[HSE06 at r2SCAN's lattice] monoclinic HfO₂, Si-Nb pair (SiHf–NbHf), q = 0, point group C1: mean distance from Si to 3 O neighbours (for the defect's Si) = 1.661 Å